With PBEsol, we obtain for AlInN2 (space group Pmc2_1, orthorhombic) a ΔE vs. P3m1 order of -81.21 meV per atom.
With PBEsol, we obtain for HfMoN2 (space group P-3m1) (P-3m1 order with 8% unlike pairs) (remark: doubtful) a ΔE vs. P3m1 order of 12.07 meV per atom.
Calculations on Ge2InSbTe5 (space group P-3m1, trigonal) (P-3m1 order with 0% unlike pairs) with SevenNet-0 (machine-learned potential) (remark: doubtful: it includes the strain energy of another functional's geometry) yield a ΔE vs. P3m1 order of 1.013 meV per atom.
Calculations on Hf5S2Se8 (space group P-3m1, trigonal) (P-3m1 order with 10% unlike pairs) with r2SCAN (remark: doubtful: it includes the strain energy of another functional's geometry) yield a ΔE vs. P3m1 order of 0.066 meV per atom.
With LDA, we obtain for Mo2SSe3 (space group P-6m2, hexagonal) (remark: doubtful: it includes the strain energy of another functional's geometry) a ΔE vs. P3m1 order of 3.332 meV per atom.
With r2SCAN, we obtain for YInAlN3 (space group P-3m1) (P-3m1 order with 0% unlike pairs) a ΔE vs. P3m1 order of -4.030 meV per atom.
With PBEsol0, we obtain for Al4SeS3 (space group P-3m1) (P-3m1 order with 17% unlike pairs) (remark: doubtful: it includes the strain energy of another functional's geometry) a ΔE vs. P3m1 order of 0.031 meV per atom.
Calculations on Sn2SSe3 (space group P-3m1, trigonal) (P-3m1 order with 12% unlike pairs) with PBE+D3(BJ) yield a ΔE vs. P3m1 order of 0.196 meV per atom.
With revPBE, we obtain for InGaN2 (space group Pmn2_1, orthorhombic) (Pm order with 50% unlike pairs) (remark: doubtful: it includes the strain energy of another functional's geometry) a ΔE vs. P3m1 order of -18.16 meV per atom.
Calculations on ZnCdO2 (space group P1, triclinic) with PET-MAD-S 1.6+D3(BJ) (machine-learned potential) yield a ΔE vs. P3m1 order of -25.19 meV per atom.
Calculations on PtSSe (space group P1, triclinic) with PET-OMat-S (machine-learned potential) (remark: doubtful: it includes the strain energy of another functional's geometry) yield a ΔE vs. P3m1 order of -8.277 meV per atom.
Calculations on Mo3Nb2HfN6 (space group P-6m2, hexagonal) (P-6m2 order with 33% unlike pairs) with PET-OMAD-S (machine-learned potential) yield a ΔE vs. P3m1 order of 9.600 meV per atom.